First-principles data

With r²SCAN+rVV10, we obtain for a 5-atom Ni cluster on the bare TaC(100) surface (most stable horizontal arrangement) a shortest Ni-Ni distance within the cluster of 2.44 Å, a shortest distance to a surface C atom of 1.80 Å, a net Bader charge on the cluster of -0.52 e, a net Hirshfeld spin moment on the cluster of 0.0 μB and an adhesion energy against the free cluster frozen in this shape (positive if bound) of 12.90 eV.